Calculated properties

* amorphous Si3N4 with surface densities of 4.3 NH2 and 4.3 NH per nm², reaction Mo(CO)6 → Mo(CO)5* + CO at a full inhibitor layer of benzotriazole (bound by benzotriazole + NH2* → C6H4N3* + NH3; 3.4 per nm²), less one molecule per cell,, supercell area of 1.16 nm²: r²SCAN+rVV10 (remark: one patch of a glass that a learned potential made; the slab has a lower form) reacting Mo-N distance at the transition state 2.94 Å, reacting Mo-C distance at the transition state 2.83 Å